Calculated properties

Sr₂Ba₃CaN₂Sb₂ (space group Fmmm)
functional: HSE06 hybrid DFT
remark: doubtful: it includes the strain energy of another functional's geometry
energy relative to the composition-weighted average of SrCa₂NSb and SrBa₂NSb in their P4/mmm forms: 18.60 meV per atom